Calculated properties

## the intermediate in the aqueous cleavage of the Si-Si bond of Si(OH)2F-SiH3 (a cluster model of silicon) by water, 3 further explicit waters, in pure water, associative path; at this point: adduct
B3LYP-D4/C-PCM results
Si-Si distance (bond to the leaving group): 2.355 Å

## the second transition state in the aqueous cleavage of the Si-Si bond of SiH(SiH3)2-SiH3 (a cluster model of silicon) by OH⁻ with N(CH3)4⁺, 3 further explicit waters, etchant at 1 mol/L, its parts already together, associative path; at this point: Si-Si breaks
B3LYP-D4/C-PCM results
Si-Si distance (bond to the leaving group): 3.038 Å
magnitude of the imaginary frequency: 51 cm-1

## first intermediate in the aqueous cleavage of the Si-Si bond of Si(SiH3)2(OH)-SiH3 (a cluster model of silicon) by F⁻, 2 further explicit waters, etchant at 1 mol/L, associative path; at this point: adduct
B3LYP-D4/C-PCM results
Si-Si distance (bond to the leaving group): 2.343 Å
Si-F distance (new bond): 2.086 Å
angle between the new bond and the bond to the leaving group: 81 degrees

## first transition state in the aqueous cleavage of the Si-Si bond of Si(SiH3)(OH)2-SiH3 (a cluster model of silicon) by water (helped by HF), 3 further explicit waters, etchant at 1 mol/L, direct path with no adduct; at this point: Si-O forms, Si-Si breaks and H transfer
B3LYP-D4/C-PCM results
Si-Si distance (bond to the leaving group): 3.157 Å
magnitude of the imaginary frequency: 69 cm-1
Si-O distance (forming bond): 1.704 Å
angle between the forming bond and the bond to the leaving group: 177 degrees

## the second transition state in the aqueous oxidation of the Si-Si bond of Si(OSiH3)3-SiH3 (a cluster model of silicon under its native oxide) by HO2⁻, 3 further explicit waters, etchant at 1 mol/L, multistep oxidation; at this point: Si-O forms, Si-Si breaks, O-O breaks and H transfer
B3LYP-D4/C-PCM results
Si-Si distance (bond to the leaving group): 2.461 Å
magnitude of the imaginary frequency: 464 cm-1

## the first transition state in the aqueous cleavage of the Si-Si bond of SiH(OH)-SiH2 in the ring SiH(OH)(SiH2)4 (a cluster model of amorphous silicon) by F⁻, 3 further explicit waters, etchant at 1 mol/L, associative path; at this point: Si-F forms
B3LYP-D4/C-PCM results
Si-Si distance (bond to the leaving group): 2.359 Å
magnitude of the imaginary frequency: 32 cm-1
Si-F distance (forming bond): 2.022 Å
angle between the forming bond and the bond to the leaving group: 87 degrees

## transition state in the aqueous cleavage of the Si-Si bond of SiH2(OH)-SiH2CH3 (a cluster model of carbon-doped silicon) by water, 3 further explicit waters, in pure water, direct path with no adduct; at this point: Si-O forms, Si-Si breaks and 4 H transfers
B3LYP-D4/C-PCM results
Si-Si distance (bond to the leaving group): 3.241 Å
magnitude of the imaginary frequency: 103 cm-1
Si-O distance (forming bond): 1.698 Å
angle between the forming bond and the bond to the leaving group: 176 degrees

## the third transition state in the aqueous cleavage of the Si-Si bond of SiH(OSiH3)2-SiH3 (a cluster model of silicon's native oxide) by OH⁻, 3 further explicit waters, etchant at 1 mol/L, associative path; at this point: H transfer
B3LYP-D4/C-PCM results
Si-Si distance (bond to the leaving group): 4.109 Å
magnitude of the imaginary frequency: 573 cm-1

## the intermediate in the aqueous oxidation of the Si-Si bond of Si(OSiH3)(SiH3)2-SiH3 (a cluster model of silicon under its native oxide) by H2O2, 3 further explicit waters, etchant at 1 mol/L, multistep oxidation; at this point: adduct
B3LYP-D4/C-PCM results
Si-Si distance (bond to the leaving group): 2.359 Å

## second transition state in the aqueous cleavage of the Si-Si bond of Si(OSiH3)2(SiH3)-SiH3 (a cluster model of silicon under its native oxide) by HF, 3 further explicit waters, etchant at 1 mol/L, associative path; at this point: Si-Si breaks and 2 H transfers
B3LYP-D4/C-PCM results
Si-Si distance (bond to the leaving group): 3.475 Å
magnitude of the imaginary frequency: 84 cm-1

## the intermediate in the aqueous oxidation of the Si-Si bond of SiH2(OH)-SiH2BH3⁻ (a cluster model of boron-doped silicon) by HO2⁻, 3 further explicit waters, etchant at 1 mol/L, multistep oxidation; at this point: adduct
B3LYP-D4/C-PCM results
remark: continuum solvation is poor at so high a charge
Si-Si distance (bond to the leaving group): 2.374 Å

## transition state in the aqueous oxidation of the Si-Si bond of Si(SiH3)2(OH)-SiH3 (a cluster model of silicon) by H2O2 with HF, 3 further explicit waters, etchant at 1 mol/L, its parts already together, one-step oxidation; at this point: 2 Si-O bonds form, Si-Si breaks, O-O breaks and 3 H transfers
B3LYP-D4/C-PCM results
Si-Si distance (bond to the leaving group): 2.485 Å
magnitude of the imaginary frequency: 400 cm-1
Si-O distance (forming bond): 1.785 Å
angle between the forming bond and the bond to the leaving group: 74 degrees

## third transition state in the aqueous cleavage of the Si-Si bond of Si(SiH3)F2-SiH3 (a cluster model of silicon) by HF with acetic acid, 3 further explicit waters, etchant at 1 mol/L, its parts already together, associative path; at this point: 2 H transfers
B3LYP-D4/C-PCM results
Si-Si distance (bond to the leaving group): 4.160 Å
magnitude of the imaginary frequency: 679 cm-1

## second transition state in the aqueous oxidation of the Si-Si bond of SiH2(OH)-Si(GeH3)3 (a cluster model of SiGe) by HO2⁻, 3 further explicit waters, etchant at 1 mol/L, multistep oxidation; at this point: Si-O forms, Si-Si breaks, O-O breaks and H transfer
B3LYP-D4/C-PCM results
Si-Si distance (bond to the leaving group): 2.526 Å
magnitude of the imaginary frequency: 298 cm-1

## gas-phase silyl group transfer between SiBr<sub>4</sub> and Si<sub>2</sub>H<sub>6</sub> producing SiH<sub>3</sub>SiBr<sub>3</sub> and SiH<sub>3</sub>Br
ωB97X-D3(BJ) results
Si-Si distance (new bond in the first product): 2.31 Å
Si-Si Mayer bond order (new bond in the first product): 0.94
Hirshfeld charge on the Si at the reaction site in the first product: 0.19 e
Si-Br distance (new bond in the second product): 2.21 Å
Si-Br Mayer bond order (new bond in the second product): 1.13
Hirshfeld charge on the Si in the second product: 0.31 e

## second intermediate in the aqueous cleavage of the Si-Si bond of SiH2(OH)-Si(OH)3 (a cluster model of silicon) by water, 3 further explicit waters, in pure water, associative path; at this point: with the bond broken and a new group on the center
B3LYP-D4/C-PCM results
Si-Si distance (bond to the leaving group): 4.600 Å

## second transition state in the aqueous oxidation of the Si-Si bond of Si(SiH3)(NH2)(OH)-SiH3 (a cluster model of silicon with nitrogen) by H2O2, 3 further explicit waters, etchant at 1 mol/L, multistep oxidation; at this point: Si-O forms, Si-Si breaks, O-O breaks and H transfer
B3LYP-D4/C-PCM results
Si-Si distance (bond to the leaving group): 2.490 Å
magnitude of the imaginary frequency: 508 cm-1

## gaseous Si(SiCl3)Cl⁺, doublet, cation of: chloro(trichlorosilyl)silicon
ωB97X-D3(BJ) results
Si-Si distance: 2.458 Å
Si-Cl distance (center to ligand): 1.976 Å
Cl-Si-Si angle (at the central atom): 109 degrees

## second transition state in the aqueous cleavage of the Si-Si bond of SiH2(OH)-SiH3 (a cluster model of silicon) by OH⁻, 3 further explicit waters, etchant at 1 mol/L, associative path; at this point: Si-Si breaks
B3LYP-D4/C-PCM results
Si-Si distance (bond to the leaving group): 2.928 Å
magnitude of the imaginary frequency: 121 cm-1

## first transition state in the aqueous oxidation of the Si-Si bond of Si(SiH3)F2-SiH3 (a cluster model of silicon) by H2SO5, 3 further explicit waters, etchant at 1 mol/L, its parts already together, multistep oxidation; at this point: Si-O forms and H transfer
B3LYP-D4/C-PCM results
Si-Si distance (bond to the leaving group): 2.362 Å
magnitude of the imaginary frequency: 311 cm-1
Si-O distance (forming bond): 1.992 Å
angle between the forming bond and the bond to the leaving group: 85 degrees

## fourth intermediate in the aqueous cleavage of the Si-Si bond of Si(OH)F2-SiH3 (a cluster model of silicon) by HF2⁻, 3 further explicit waters, etchant at 1 mol/L, associative path; at this point: with the bond broken and a new group on the center
B3LYP-D4/C-PCM results
Si-Si distance (bond to the leaving group): 4.812 Å

## the third transition state in the aqueous cleavage of the Si-Si bond of Si(SiH3)2F-SiH3 (a cluster model of silicon) by OH⁻, 3 further explicit waters, etchant at 1 mol/L, associative path; at this point: H transfer
B3LYP-D4/C-PCM results
Si-Si distance (bond to the leaving group): 4.014 Å
magnitude of the imaginary frequency: 902 cm-1

## second intermediate in the aqueous cleavage of the Si-Si bond of SiH2(OH)-SiH2PH2 (a cluster model of phosphorus-doped silicon) by OH⁻, 3 further explicit waters, etchant at 1 mol/L, associative path; at this point: with the bond broken and a new group on the center
B3LYP-D4/C-PCM results
Si-Si distance (bond to the leaving group): 4.119 Å

## the first transition state in the aqueous oxidation of the Si-Si bond of Si(SiH3)F2-SiH3 (a cluster model of silicon) by H2O2 with NH3, 3 further explicit waters, etchant at 1 mol/L, its parts already together, multistep oxidation; at this point: Si-O forms and H transfer
B3LYP-D4/C-PCM results
Si-Si distance (bond to the leaving group): 2.344 Å
magnitude of the imaginary frequency: 141 cm-1
Si-O distance (forming bond): 2.301 Å
angle between the forming bond and the bond to the leaving group: 82 degrees